{"compound": "CH2C* dissociation into CH2* and C* on Mo(110)", "method": "optB88-vdW//rev-vdW-DF2", "remark": "not checked against measurements", "reaction energy (each species adsorbed separately) [eV]": -0.11}
{"compound": "surface reaction C2H5* → CH3CH* + H* on the Si-terminated MnP-type RhSi(011) surface (axes b < a < c)", "method": "optB88-vdW//rev-vdW-DF2", "remark": "not checked against measurements", "reaction energy (each species adsorbed separately) [eV]": 0.73}
{"compound": "decomposition of adsorbed SiH3Cl to adsorbed SiH3 and adsorbed Cl on silicon-terminated tetragonal MoSi2(112) with 16.9 extra silicon atoms preadsorbed per square nanometer", "system": "periodic surface cell of 1.24 square nanometres", "method": "rev-vdW-DF2", "remark": "not checked against measurements; the surface itself rearranges; the layer rearranges into a lower form than its reference; the layer has a lower arrangement that the search missed", "reaction energy (each species adsorbed separately) [eV]": -1.36}
{"compound": "the reaction RuH(PF2)(PF3)* → RuH(PF2)* + PF3* on Ru(0001)", "method": "rev-vdW-DF2", "remark": "this method puts whole depositions too far uphill", "reaction energy (each species adsorbed separately) [eV]": -0.18}